Computed values

According to PET-OMAD-S+D3(BJ) (machine-learned potential), ordered Ge$_{0.5}$Si$_{0.5}$C (R3m) (+2% biaxial strain in the (0001) plane) has a mean lattice thermal conductivity at 300 K of 153.4 W/(m K), a lattice thermal conductivity across the c axis at 300 K of 174.9 W/(m K), a lattice thermal conductivity along the c axis at 300 K of 110.5 W/(m K) and a mean lattice thermal conductivity at 300 K with a single isotope of each element of 202.2 W/(m K).